| Crystal | System | Theory | Remark | Thermodynamically stable charge state with E_F at the valence band maximum of amorphous InGaZnO₄ [e] | Thermodynamically stable charge state for E_F at the a-InGaZnO₄ CBM [e] |
|---|---|---|---|---|---|
| N on O's site with added H near the interface of amorphous SiO₂ on amorphous InGaZnO₄ (model 2) | at a depth of 1.8 Å in amorphous SiO₂ from interface 1 | HSE06 | one site in one model; shallow levels aren't counted; the passivant doesn't stay bonded at the defect | 3 | 0.00 |
| missing O atom with N added, near the boundary of amorphous Al₂O₃ on amorphous InGaZnO₄ | at a depth of 1.4 Å in amorphous Al₂O₃ from interface 2 | TASK | one site in one model; shallow levels aren't counted; includes a wider rearrangement of the stack; a charge that is stable in HSE06 wasn't tried in r2SCAN | 3 | -1 |